r2SCAN+rVV10 gives the reaction Br* + H* → HBr (ligand's removal by adsorbed hydrogen; following HBr → Br* + H*) on bare Pt(111) (1.07 nm² cell) (remark: its electronic state is in doubt) a zero-point vibrational contribution to the energy of reaction to the separated products of -0.05 eV.
r2SCAN+rVV10 predicts that the etch step (*N)2(*NH)Si(OH) + HF(g) + NH3(g) → (*N)2(*NH)SiF + H2O(g) + NH3(g) (HF replacing OH, with NH3 as the proton's relay) on β-Si3N4(0001) surface with 6.0 OH groups and 6.0 NH groups per nm² (1.50 nm² cell) (remark: the surface is metastable, as it has a lower form) has a vibrational zero-point energy of the separated products relative to that of the separated reactants of 0.00 eV.
r2SCAN+rVV10 gives the reaction AlCl3(g) + H* → AlCl2* + HCl(g) (exchange with a surface group; the molecule's Cl atom bonds to the surface group's H atom, and the rest of the molecule stays on the surface) at a surface N atom on H-covered AlN(000-1) surface (H on three top atoms in four, 1.00 nm² cell) a vibrational zero-point energy of the separated products relative to the separated reactants of -0.12 eV.
r2SCAN+rVV10 predicts that the reaction Zn-O + HF → Zn-F + H-O of one molecule with one Zn-O bond in amorphous phase of ZnSnO3 (at one 1.99 Å bond picked as typical, with the attacked Zn bonded to 4 O, and the leaving O to 4 Zn at angles of 90°, 109° and 113° to the bond) (remark: a learned potential made the glass; other bonds change too; the molecule falls apart with no barrier) has a zero-point contribution to the energy of reaction (referenced to the isolated molecule and pristine glass) of 0.12 eV.
r2SCAN+rVV10 gives the etch step (*Ge)Ge(OH)3 + HF(g) → *GeH + GeF(OH)3(g) (HF breaking the last Ge-Ge back bond; once the site has reacted with 2 H2O) on germanium (100) surface in the 2×1 reconstruction with one hydrogen atom at each end of every dimer (1.28 nm² cell) (remark: may include the relief of strain in an etched pit) a vibrational zero-point energy of the separated products relative to that of the separated reactants of -0.03 eV.
r2SCAN+rVV10 gives the reaction O-H* + O-Zr(C5H5)(NMe2)2* → (O)2Zr(C5H5)(NMe2)* + HNMe2 (later ligand exchange; following O-H* + ZrCp(NMe2)3 → O-Zr(C5H5)(NMe2)2* + HNMe2; the grafted Zr is bonded to one O and one OH of the surface) on hexagonal La2O3(0001) hydroxylated to 10.0 OH/nm² (1.20 nm² cell) (remark: may be largely strain; other bonds change too) a zero-point vibrational contribution to the energy of reaction to the separated products of 0.00 eV.
r2SCAN+rVV10 predicts that the etch step *TaOF + *F → TaOF2(g) (the Ta is an adatom, and takes F from the terrace) on Ta(110) with 3.3 F/nm² on the terrace (1.23 nm² cell) (remark: the open-shell product is less sure) has a ΔZPE for the step to the separated products of -0.03 eV.
r2SCAN+rVV10 predicts that the etch step PF3(g) → F (on 3 Sr and 1 Ti) + PF2 (on 1 O and 2 Sr), with the surface's Ti-O, Sr-O and Sr-O parted (PF3 breaking its P-F bond) on adsorbate-free, SrO-terminated (001) slab of tetragonal SrTiO3 (1.21 nm² cell) has a zero-point vibrational energy correction to the reaction energy, separated reactants to product of 0.02 eV.
r2SCAN+rVV10 predicts that the reaction Si3H8(g) → SiH(SiH3)2* + H* (dissociative adsorption; SiH(SiH3)2 goes to the Sn atom and H to the Ge atom) at neighbouring atoms of two dimers in one row (bare Ge and bare Sn) on clean Ge(001) 2×1 (2.56 nm² cell) (remark: a state with two lone dangling bonds may have a lower, spin-polarized form) has a zero-point vibrational energy (ZPVE) correction to the reaction energy of the product relative to the separated reactants of 0.00 eV.
r2SCAN+rVV10 gives the reaction SiCl4 → SiCl3* + Cl* (dissociative adsorption) on bare Co(0001) facet (0.84 nm² cell) (remark: other bonds change too) a zero-point vibrational energy (ZPVE) correction to the reaction energy of the product relative to the separated reactants of -0.02 eV.
r2SCAN+rVV10 predicts that the ligand transfer O* + NbF5 → O-NbF4* + F*, which hands F to a top In atom (originally bonded to 5 O) on bare bixbyite In2O3(111) (1.78 nm² cell) (remark: a halogen has also taken the site of a surface O; includes a rearrangement of the surface) has a zero-point vibrational energy correction to the reaction energy, separated reactants to product of 0.02 eV.
r2SCAN+rVV10 gives the etch step (*Si)2(*SiH)SiF + F(g) → (*Si)(*SiH)SiF2 + *Si• (F• breaking the Si-Si back bond) on silicon (100)-(2×1) with a single hydrogen on each dimer atom (1.18 nm² cell) a zero-point vibrational energy correction to the reaction energy, separated reactants to product of 0.06 eV.